A sheet of Bi2Te3-type In2Te3 (N = 3 layers) was studied in PBE+D3(BJ), where its N(E) within ~0.2 eV of EF equals 0.321 states/eV per atom.

Within LDA, the (0001) surface of dhcp Co in P63/mmc (6.0 Å film) is found to have a N(E) within ~0.2 eV of EF of 1.235 states/eV per atom, a spin polarisation near the Fermi level of -68.63 % and a max. atomic spin moment ms of 1.652 Bohr magnetons.

CoB in #62 was studied in PBE (remark: doubtful), where its N(E) within ~0.2 eV of EF equals 0.210 states/eV per atom.

A sheet of NbWS4 in #8 (1L nanosheet) was studied in LDA, where its N(E) within ~0.2 eV of EF equals 0.470 states/eV per atom.

The (111) face of body-centered cubic Nb (3.8 Å slab) was studied in PBEsol, where its N(E) within ~0.2 eV of EF equals 1.228 states/eV per atom.

The (110) face of rock-salt LaSe in #225 (8.5 Å slab) was studied in PBEsol, where its N(E) within ~0.2 eV of EF equals 0.621 states/eV per atom.

Within r2SCAN, the (11-20) surface of Li5Al4 in P-3m1 (8.9 Å film) is found to have a N(E) within ~0.2 eV of EF of 0.315 states/eV per atom.

Within PBEsol+D3(BJ), the (110) face of AuAlGa in #216 (6.4 Å slab) is found to have a N(E) within ~0.2 eV of EF of 0.380 states/eV per atom.